Within r²SCAN+rVV10, the band of the Si-O stretch of OH bonded to Si (mixed with the motion of the slab's own bonds; the higher in wavenumber of 2 such; 2 modes per cell) at the reacting site after the step O-SiMe3* + SiH2Cl2 → O-SiH2Cl* + SiMe3Cl (earlier: SiMe3(NMe2) binds at O-H and loses NMe2 as HNMe2) on α-cristobalite SiO2(101) with 4.9 single silanols per nm² (1.6 nm² cell) (remark: the product may have lower forms) is found to have a mean length of the bonds involved in the stretch of 1.626 Å, a Cartesian force constant of the bonded pair projected onto the bond axis of 27.1 eV/Å² and a portion of the band attributable to the stated motion of 64 %.

Within PBEsol, the band of the Hf-O stretch of OH bonded to two Hf (mixed with the bend of OH bonded to two Hf; the higher in wavenumber of 2 such; one mode per cell) at the reacting site after the step O-H* + HfCl4 → O-HfCl3* + HCl on hydroxylated monoclinic HfO2(-111), with 2.3 terminal OH and 2.3 bridging OH per nm² (1.3 nm² cell) (remark: not checked against measurements; the product may have lower forms; less sure, as it couples to atoms that were held) is found to have an integrated IR absorption intensity per cell, polarised along the surface normal of 0.4 km/mol.